DFT results

## tmm adsorbed on Al/Ru-terminated RuAl(110), tmm: trimethylenemethane
rev-vdW-DF2 results
minimum adsorbate–surface C–Ru distance: 2.13 Å
longest C-C bond length in the adsorbate: 1.48 Å